DFT (r2SCAN) predicts that Sr2MgTeO6 (#12) has a formation energy of -2.5 eV/atom.

optB88-vdW predicts that Bi2Si2O7 (#12) has a formation energy of -2.2 eV/atom.

PET-MAD-S 1.6+D3(BJ) (machine-learned potential) predicts that AuSiAs (#160) has a formation energy of -0.1 eV/atom.

DFT (r2SCAN) predicts that Rb2CuAgZn2Se4 (#12) has a formation energy of -0.8 eV/atom.

r2SCAN+D3(BJ) gives YVS4 (#2) a formation energy of -1.5 eV/atom.

PET-OMAD-S (machine-learned potential) predicts that ordered Si0.5Ge0.25Sn0.25 (#8) has a formation energy of 0.2 eV/atom.

r2SCAN+rVV10+SOC predicts that GaB4P4Sb (#82) has a formation energy of -0.2 eV/atom.

hybrid DFT (HSE06) predicts that K2BaTa2O7 (#139) (remark: doubtful: it includes the strain energy of another functional's geometry) has a formation energy of -2.8 eV/atom.